Simulation summary

compound  system  theory  remark  adsorption energy, negative when adsorption is favourable [eV]
Ge(OMe)4 adsorbed on α-cristobalite SiO2(101) with 4.9 single silanols per nm²  coverage 0.61 × 10¹⁴ cm⁻², molecular state  HSE06-D3//r2SCAN+rVV10  the same calculation in r2SCAN+rVV10 missed its lab check  -1.16